Simulation summary

Calculations on FePt2 (space group Cmcm) with r2SCAN meta-GGA yield a sizes of spin moments (with spin-orbit coupling, Fe) of 3.42 μB, a sizes of spin moments (with spin-orbit coupling, Pt) of 0.38 μB and a net spin moment (with spin-orbit coupling) of 4.05 μB per formula unit.
With r2SCAN+U, we obtain for Li2NiSn(PO4)2 (space group P2_1/m, no. 11) a sizes of spin moments (with spin-orbit coupling, Ni) of 1.73 μB.
Calculations on Yb2MnH6 (space group Fm-3m, no. 225) with r2SCAN meta-GGA yield a sizes of spin moments (with spin-orbit coupling, Yb) of 0.35 μB and a net spin moment (with spin-orbit coupling) of 0.73 μB per formula unit.
Calculations on MnNi7Bi2As2 (space group I4/mmm, no. 139) with r2SCAN meta-GGA yield a sizes of spin moments (with spin-orbit coupling, Mn) of 3.64 μB and a net spin moment (with spin-orbit coupling) of 4.25 μB per formula unit.
With r2SCAN+U+rVV10, we obtain for CrI2F2 (space group Cmmm, no. 65) a sizes of spin moments (with spin-orbit coupling, Cr) of 2.56 μB.
Calculations on neptunium dihydride (space group Fm-3m, no. 225) with r2SCAN meta-GGA yield a sizes of spin moments (with spin-orbit coupling, Np) of 3.07 μB.
Calculations on TlWBr3Cl3 (space group Cm, no. 8) with r2SCAN+U+rVV10 yield a sizes of spin moments (with spin-orbit coupling, W) of 0.63 μB.
Calculations on Ti6NiPt5 (space group C2/m, no. 12) with r2SCAN meta-GGA yield a sizes of spin moments (with spin-orbit coupling, Ti) of 0.58 μB.
Calculations on Fe4Ir2GaSi (space group P-4m2) with r2SCAN meta-GGA yield a sizes of spin moments (with spin-orbit coupling, Ir) of 0.32 μB and a net spin moment (with spin-orbit coupling) of 10.82 μB per formula unit.
Calculations on Y2MnNpO8 (space group C2/m) with r2SCAN meta-GGA yield a sizes of spin moments (with spin-orbit coupling, Mn) of 3.20 μB.
With r2SCAN+rVV10, we obtain for K2VTe3 (space group P-1) a sizes of spin moments (with spin-orbit coupling, V) of 0.89 μB.
Calculations on Tl2FeF5 (space group P4/mmm, no. 123) with r2SCAN+U yield a sizes of spin moments (with spin-orbit coupling, Fe) of 4.04 μB.